Simulation summary

LDA gives Ca4Cd3HgGe4 (space group I-42m) (remark: doubtful: it includes the strain energy of another functional's geometry) an energy of mixing from CaHgGe and CaCdGe in the P4/nmm structure of -3.100 meV/atom.